We ran r²SCAN on the (11-20) InLaO3 surface (P6_3cm) (outermost layer InO2, subsurface La2O2, from the bulk band edges) and found that its valence band maximum below the vacuum level is 5.89 eV. We ran HSE on the (100) half-Heusler BiNiDy surface (outermost layer a half layer of Ni, subsurface DyBi, from the bulk band edges) (remark: 4f levels left out) and found that its valence band maximum below the vacuum level is 3.65 eV.